Calculated properties

H$_{2}$* + O* → OH* + H* on Mo(110) (10.7 O/nm² precoverage), 1.12 nm² cell / rev-vdW-DF2 (remark: this method missed its lab check on clean surfaces' barriers; the layer rearranges into a lower form than its reference; the layer has a lower arrangement that the search missed; the layer rearranges into a higher form than its reference, and a lower one may exist) / E$_{a}$,rev (from separately adsorbed products): 1.55 eV